Calculations on heavily lanthanum-doped ZnO (P63mc, 6.25% of the zinc replaced, 2.6×10²¹ dopant atoms/cm³) (periodic array of neutral dopants, at the undoped r2SCAN lattice, site symmetry 3m) with r2SCAN (remark: not checked against measurements) yield a mean nearest-neighbor distance of La of 2.230 Å, a shortest nearest-neighbor distance of La of 2.215 Å, a longest nearest-neighbor distance of La of 2.275 Å, a displacement of La from the lattice site of 0.05 Å and a mean nearest-neighbor distance of the replaced atom in the undoped host of 1.973 Å.